Computed values

- GaVO4 [Cmcm, #63]: HSE06 (remark: without LO-TO splitting) highest-frequency Γ mode without LO–TO splitting 1000 1/cm
- Na2PtSe2 [Cmc21, #36], uniaxial [010] strain of +1.2%: GW (G0W0@r2SCAN) calculated direct band gap 2.615 eV